[GW (G0W0@PBE)] antifluorite K₂Te: calculated energy gap = 3.72 eV